Computed values

formula, space group, case, functional, minimum Cu–I distance at maximum stress among atoms that are neighbors in the unstrained crystal [Å], d_max(Cu–I) at peak stress over pairs that are neighbors at zero strain [Å]
CuI, F-43m, "in shear on (111) along [-1-12], other stresses relaxed", r2SCAN meta-GGA, 2.58, 2.79